compound, symmetry, method, remark, formation energy [eV/atom]
Pd6Ni2AgSn3, "C2/m, no. 12", PBEsol, -, -0.4
Hf2AlN, R-3m, SOGGA, doubtful: it includes the strain energy of another functional's geometry, -1.1
Ag4Zn2Ga5, "C2/m, no. 12", PBEsol, -, 0.0
Y2Se3, "R-3c, no. 167", HSE06, -, -2.1
MnRhCoZn, "F-43m, no. 216", LDA, doubtful: it includes the strain energy of another functional's geometry, -0.1
Ir8Te3S9, P1, PET-OMAD-S+D3(BJ) (machine-learned potential), -, -0.3
Co2Pd3Ni2, "R3m, no. 160", r²SCAN, -, 0.1
Ca2Pd3Pt3Al4, "Cmmm, no. 65", SevenNet-0 (machine-learned potential), -, -1.0
InGaAl3Sb5, "Cm, no. 8", HSE06, -, -0.3
BaMgGaSn2, I-4m2, PBEsol, -, -0.4
Mg5Zn, "P4/mmm, no. 123", LDA, doubtful: it includes the strain energy of another functional's geometry, 0.0
Pt2AuSn4, "R-3m, no. 166", LDA, doubtful: it includes the strain energy of another functional's geometry, -0.5
CsO3, P21/c, SOGGA, doubtful: it includes the strain energy of another functional's geometry, -0.7
Pb4Sn2S2Te3Se, "Cm, no. 8", HSE06, -, -0.4
MgSnN2, Pna21, PBEsol, doubtful: two programs disagree under PBEsol, -0.4
ScNi2Al2, P4/nmm, vdW-DF-cx, doubtful: it includes the strain energy of another functional's geometry, -0.5